compound	space group	system	functional	remark	result
Ag2GaS4Sb	Pmn2_1	-	DFT-r2SCAN	-	mean phonon frequency ⟨ω⟩ for Ag atoms 67 cm⁻¹; mean phonon frequency ⟨ω⟩ for Ga atoms 177 cm⁻¹; mean phonon frequency ⟨ω⟩ for Sb atoms 106 cm⁻¹; mean phonon frequency ⟨ω⟩ for S atoms 234 cm⁻¹
Ba3In2O11Zn5	F-43m	free holes	r²SCAN+SOC	The holes are so heavy that they may hop rather than move in bands, which the calculation assumes	S at carrier concentration 1e+18 cm⁻³ and T = 300 K 760 uV/K; S at carrier concentration 1e+19 cm⁻³ and T = 300 K 562 uV/K; S at carrier concentration 1e+20 cm⁻³ and T = 300 K 363 uV/K; S at carrier concentration 1e+21 cm⁻³ and T = 300 K 165 uV/K
niningerite (MgS)	-	-	DFT-r2SCAN	-	Fröhlich α (electrons) 1.34; polaron binding energy for electrons 69 meV; effective mass of the electron polaron 0.46 m_0; Fröhlich α (holes) 2.37; binding energy of the hole polaron 124 meV; polaron effective mass m_p* (holes) 1.9 m_0
AlPS4	I-4	-	DFT-r2SCAN	-	Fröhlich α (electrons) 1.10; polaron binding energy for electrons 54 meV; effective mass of the electron polaron 1.1 m_0; mean longitudinal optical phonon energy 49 meV